Formula; Symmetry; System; Functional; Total spin moment ms of the cell [μB]; Largest local spin magnetic moment μ_spin [μB]
K₂CdCl₄; C2/m, monoclinic; Se substitutional on Cl (next to 2 Cd), sublattice concentration 1/16; rev-vdW-DF2; 1; 0.486